Nb3Si2 (100) on top of cubic GaN (110) | r2SCAN+rVV10 (remark: this method failed a lab check: work of separation) | work of separation per unit area: 2.58 J m-2